Computed values

Calculations on Fe3Al2 (Fdd2) with phonons alone in PBEsol, with the spins held in order, at 300 K yield a phonon-limited mean free path of electrons at 300 K of 5.4 nm and a phonon-limited resistivity at 300 K of 40.82 μΩ cm.

Calculations on FeNi₇ (Fm3̄m, No. 225) with phonons alone in PBEsol, with the spins held in order, at 300 K yield a phonon-limited mean free path of electrons at 300 K of 66.4 nm and a phonon-limited resistivity at 300 K of 2.03 μΩ cm.

With phonons alone in PBEsol, with the spins held in order, at 300 K, we obtain for VFe₁₄Al (Cmmm, No. 65) a phonon-limited mean free path of electrons at 300 K of 5.7 nm and a phonon-limited resistivity at 300 K of 26.82 μΩ cm.

Calculations on WMo2MnB4 (Amm2) with phonons alone in PBEsol, with the spins held in order, at 300 K yield a phonon-limited mean free path of electrons at 300 K of 5.5 nm and a phonon-limited resistivity at 300 K of 24.53 μΩ cm.

With phonons alone in PBEsol, with the spins held in order, at 300 K, we obtain for FePt8 (I4/mmm) a phonon-limited mean free path of electrons at 300 K of 9.5 nm and a phonon-limited resistivity at 300 K of 9.23 μΩ cm.

With phonons alone in PBEsol, with the spins held in order, at 300 K, we obtain for MnCoP (Pnma, No. 62) a phonon-limited mean free path of electrons at 300 K of 6.4 nm and a phonon-limited resistivity at 300 K of 56.16 μΩ cm.

With phonons alone in PBEsol, with the spins held in order, at 300 K, we obtain for Mn₃Pd₅ (P4/mmm, No. 123) a phonon-limited mean free path of electrons at 300 K of 19.5 nm and a phonon-limited resistivity at 300 K of 10.99 μΩ cm.

With phonons alone in PBEsol, with the spins held in order, at 300 K, we obtain for CaCo₂P₂ (I4/mmm, No. 139) a phonon-limited mean free path of electrons at 300 K of 8.15 nm and a phonon-limited resistivity at 300 K of 20.28 μΩ cm.